DFT results

r2SCAN molecular dynamics run on reconstructed variant of F-bearing amorphous Al2O3, recoil ejection of AlF from the surface, AlF launched as a whole along the outward normal, its Al having 3 bonds to surface O and lying 1.40 Å below the outermost atom, 1.11 nm² surface cell, T = 0 K (remark: not checked against measurements; a learned potential made the glass) finished: estimated residual outward kinetic energy of AlF after escape, for a recoil energy of 18.28 eV = 2.05 eV, estimated residual outward kinetic energy of AlF after escape, for a recoil energy of 19.33 eV = 3.65 eV